Simulation summary

Within rev-vdW-DF2//r2SCAN+rVV10, the reaction MoO2(acac)* + H2 → (MoO2(acac)·H2)* (with its H-H bond parted) on amorphous MoO3 with 4.1 OH per nm² (a model of molybdenum's native oxide), carrying the product of O-H* + MoO2(acac)2 → O-MoO2(acac)* + Hacac (1.46 nm² supercell) (remark: not checked against measurements; from a constrained structure, not a true saddle; one patch of a glass that a learned potential made; the precursor's own reaction is doubtful) is found to have an activation barrier (from the adsorbed state) of 1.78 eV and a transition-state energy (relative to the separated reactants) of 1.70 eV.
Within transition-state theory on r2SCAN+rVV10, the reaction [C6H6N]H* + Ru(EtCp)2 → [C6H6N]Ru(EtCp)* + EtCpH (Ru(EtCp)2 = bis(ethylcyclopentadienyl)ruthenium) at a full inhibitor layer of aniline (bound by aniline → C6H6N* + ½ H2; 4.0 per nm²) on Ru(0001), with a quarter layer of O in hcp hollows (2×2) (1.76 nm² cell, gas at 10 Pa) (remark: not checked against measurements; from a constrained structure, not a true saddle; with estimated vibrations) is found to have a log10 of the prefactor of the reaction from the adsorbed state in s⁻¹ (250 °C) of 14.1 and a log10 of the rate constant of the reaction from the adsorbed state in s⁻¹ (250 °C) of -36.7.
The reaction RuCpEt(CO)2 → Ru(C5H5)(CO)2* + Et* (RuCpEt(CO)2 = dicarbonyl(cyclopentadienyl)(ethyl)ruthenium) at a full inhibitor layer of acetylacetone (enol) (bound by Hacac → C5H7O2* + ½ H2; 3.4 per nm²), less one molecule per cell, on clean TiN(100) surface (10 Pa gas pressure, 1.78 nm² cell) was studied in transition-state theory on rev-vdW-DF2//r2SCAN+rVV10 (remark: not checked against measurements; its electronic state is in doubt; the product can fall back, so it assumes a further step that takes 1 s; with estimated vibrations), where its log10 of the net rate per site in s⁻¹, ignoring competing reactions (150 °C) equals -11.7, its log10 of the net rate per site in s⁻¹, ignoring competing reactions (250 °C) equals -10.4 and its log10 of the net rate per site in s⁻¹, ignoring competing reactions (350 °C) equals -11.0.
The reaction O-H* + Hf(NMe2)4 → O-Hf(NMe2)3* + HNMe2 (Hf(NMe2)4 = tetrakis(dimethylamido)hafnium) at a full inhibitor layer of pinacolborane (bound by HBpin + H* → BC6H12O2* + H2; 3.3 per nm²) on amorphous HfO2 with 6.7 OH per nm² (1.19 nm² cell) was studied in r2SCAN+rVV10 (remark: not checked against measurements; from a constrained structure, not a true saddle; one patch of a glass that a learned potential made), where its transition-state energy (relative to the separated reactants) equals 5.65 eV, its activation barrier (from the adsorbed state) equals 6.32 eV and its shift of the transition-state energy by the inhibitor (inhibited less uninhibited surface, each at its best site) equals 7.70 eV.
The reaction O-H* + Ni(dmap)2 → O-Ni(dmap)* + Hdmap (Ni(dmap)2 = bis(1-dimethylamino-2-propoxo)nickel) at a full inhibitor layer of (dimethylamino)trimethylsilane (bound by SiMe3(NMe2) + H* → SiC3H9* + C2H7N; 0.7 per nm²) on SiOCH, modeled as methylated amorphous SiO₂ with 2.8 Si-CH₃ and 1.4 OH per nm² (10 Pa gas pressure, 1.45 nm² cell) was studied in transition-state theory on rev-vdW-DF2//r2SCAN+rVV10 (remark: not checked against measurements; one patch of a glass that a learned potential made; the slab may have a lower form; with estimated vibrations), where its Arrhenius activation energy of desorption of the gaseous product (250 °C) equals 0.98 eV and its log10 of the rate constant of desorption of the gaseous product in s⁻¹ (250 °C) equals 10.0.
HfCl4 adsorbed on a full inhibitor layer of aniline (bound by aniline → C6H6N* + ½ H2; 2.4 per nm²) on bare (110) face of tantalum (10 Pa gas pressure, 1.23 nm² cell) was studied in transition-state theory on r2SCAN+rVV10 (remark: not checked against measurements; with estimated vibrations), where its log10 of the equilibrium fractional coverage by the intact molecule, ignoring reactions (250 °C) equals -4.8.
The reaction C6H9* + H2O → hexyne + OH* at a full inhibitor layer of 3-hexyne (bound by hexyne → C6H9* + ½ H2; 3.4 per nm²) on bare (0001) face of cobalt (10 Pa gas pressure, 1.47 nm² cell) was studied in transition-state theory on optB88-vdW//r2SCAN+rVV10 (remark: r2SCAN+rVV10 missed its lab check on layers' densities and losses; a higher saddle may lie on the way), where its Arrhenius activation energy of the reaction from the adsorbed state (250 °C) equals 0.89 eV, its log10 of the rate constant of the reaction from the adsorbed state in s⁻¹ (250 °C) equals 1.5, its log10 of the reverse rate constant in s⁻¹ (250 °C) equals 4.4 and its log10 of the reaction probability per collision (250 °C) equals -10.8.
Within transition-state theory on optB88-vdW//r2SCAN+rVV10, the reaction [C4H9S]* + HfCl4 → Cl* + [C4H9S]HfCl3* at a full inhibitor layer of butanethiol (bound by BuSH + OH* → C4H9S* + H2O; 5.5 per nm²) on hydroxylated wurtzite ZnO(0001), with 5.6 bridging OH per nm² (1.44 nm² cell, gas at 10 Pa) (remark: not checked against measurements; from a constrained structure, not a true saddle; in the adsorbed product the ligand only bridges to the surface; other bonds change too; the polar slab has an unscreened field; the top may be a constrained point on the way into the layer; the top of the way in, as none of the reaction's own was located; with estimated vibrations) is found to have a log10 of the reverse rate constant in s⁻¹ (250 °C) of 1.2.
The reaction MoO2Cl2 → MoO2Cl2* (between the inhibitors) at a full inhibitor layer of butanethiol (bound by BuSH → C4H9S* + ½ H2; 6.1 per nm²), less one molecule per cell, on bare W(110) (1.48 nm² cell, gas at 10 Pa) was studied in transition-state theory on optB88-vdW//r2SCAN+rVV10 (remark: not checked against measurements; from a constrained structure, not a true saddle; the adsorbed precursor is ionized, so this holds only at about one per cell; the inhibitors move aside, over an unknown barrier; the reference layer relaxed to a lower form; the top may be a constrained point on the way into the layer; with estimated vibrations), where its Arrhenius activation energy of the reaction from the adsorbed state (400 °C) equals 0.33 eV and its log10 of the rate constant of the reaction from the adsorbed state in s⁻¹ (400 °C) equals 9.7.
Within transition-state theory on optB88-vdW//r2SCAN+rVV10, the reaction Ru(acac)3 → C15H20O6Ru* + H* (by C-H scission; Ru(acac)3 = tris(acetylacetonato)ruthenium) on bare (111) face of copper (10 Pa gas pressure, 1.48 nm² cell) (remark: r2SCAN+rVV10 missed its lab check on sticking probabilities; a lower, reacted state exists; with estimated vibrations) is found to have a Arrhenius activation energy of the reaction from the adsorbed state (250 °C) of 0.89 eV, a log10 of the rate constant of the reaction from the adsorbed state in s⁻¹ (250 °C) of 4.1, a log10 of the reverse rate constant in s⁻¹ (250 °C) of 2.4 and a log10 of the reaction probability per collision (250 °C) of -9.7.
Within HSE06-D3(BJ)//r2SCAN+rVV10, the reaction O-H* + MoCl5 → O-MoCl4* + HCl at a full inhibitor layer of acetic acid (bound by AcOH + OH* → C2H3O2* + H2O; 3.4 per nm²) on amorphous WO3 with 4.1 OH per nm² (a model of tungsten's native oxide) (1.46 nm² cell) (remark: not checked against measurements; an unconfirmed saddle; its electronic state is in doubt; may be too low, as electrons probably enter the slab's coarsely sampled conduction band; one patch of a glass that a learned potential made) is found to have a transition-state energy (relative to the separated reactants) of 0.82 eV, an activation barrier (from the adsorbed state) of 2.14 eV and a shift of the transition-state energy by the inhibitor (inhibited less uninhibited surface, each at its best site) of 1.07 eV.
The reaction Ru(chd)(CO)3 → C9H7O3Ru* + H* (by C-H scission; Ru(chd)(CO)3 = tricarbonyl(1,3-cyclohexadiene)ruthenium) on model Ru native oxide: disordered RuO₂ overlayer on Ru(0001), 3.8 OH per nm² (1.57 nm² supercell) was studied in RPBE//r2SCAN+rVV10 (remark: r2SCAN+rVV10 missed its lab check on barriers; a lower, reacted state exists; its electronic state is in doubt; one patch of a glass that a learned potential made), where its activation barrier (from the adsorbed state) equals 0.83 eV.
The reaction Ru(C6H6)(chd) → Ru(C6H6)* + chd* (Ru(C6H6)(chd) = (benzene)(1,3-cyclohexadiene)ruthenium) on bare C54 TiSi₂(001) surface (1.57 nm² supercell) was studied in r2SCAN+rVV10 (remark: not checked against measurements; the slab has a lower form), where its reaction energy (from the separated reactants to the adsorbed products) equals -4.40 eV.
The reaction O-H* + MoO2Cl2 → O-MoO2Cl* + HCl at a full inhibitor layer of trimethoxy(phenyl)silane (bound by SiPh(OMe)3 + H* → SiC8H11O2* + CH4O; 1.8 per nm²) on amorphous Al₂O₃ with 7.2×10¹⁴ OH/cm² (10 Pa gas pressure, 1.11 nm² cell) was studied in transition-state theory on HSE06-D3(BJ)//r2SCAN+rVV10 (remark: not checked against measurements; one patch of a glass that a learned potential made; the slab has a lower form; with estimated vibrations), where its Arrhenius activation energy of the reaction from the adsorbed state (400 °C) equals 0.92 eV, its log10 of the rate constant of the reaction from the adsorbed state in s⁻¹ (400 °C) equals 6.3, its log10 of the reverse rate constant in s⁻¹ (400 °C) equals 12.5 and its log10 of the reaction probability per collision (400 °C) equals -5.5.
Within ωB97M-V//r2SCAN+rVV10, the reaction [C4H9S]* + HfCl4 → Cl* + [C4H9S]HfCl3 at a full inhibitor layer of butanethiol (bound by BuSH + NH2* → C4H9S* + NH3; 3.4 per nm²) on NH₂- and H-passivated Si(100)-(2×1) with one of each on every dimer and the NH₂ groups lined up on a single side of the row (1.18 nm² supercell) (remark: not checked against measurements; an unconfirmed saddle) is found to have a transition-state energy (relative to the separated reactants) of 0.42 eV and an activation barrier (from the adsorbed state) of 1.39 eV.
Within HSE06-D3(BJ)//r2SCAN+rVV10, the reaction O-H* + HfCl4 → O-HfCl3* + HCl at a full inhibitor layer of bis(dimethylamino)dimethylsilane (bound by SiMe2(NMe2)2 + H* → SiC4H12N* + C2H7N; 1.4 per nm²), less one molecule per cell, on OH-covered Cu₂O(100) (5.6 bridging OH per nm²), a model for native Cu oxide (1.43 nm² supercell) (remark: not checked against measurements) is found to have a reaction energy (from the separated reactants to the separated products) of -1.15 eV.